rhombohedral CdCl2 (cadmium chloride) (R-3m, #166) by revPBE+D3(BJ) => electron effective mass 0.37 m_0